First-principles data

cubic Ru2ZrHf (Fm-3m) / r²SCAN / volume: 17 Å³ per atom
Tl3HCl4 (Pmn21) / HSE / computed least direct gap: 3.93 eV / computed band gap with spin-orbit coupling: 3.67 eV
orthorhombic AlZn3Zr2 (Pmm2) / r²SCAN / shear modulus: 84 GPa / Young's modulus: 203 GPa
rhombohedral Sr4BaO5 (R-3m) / r2SCAN+U / computed band gap: 3.2 eV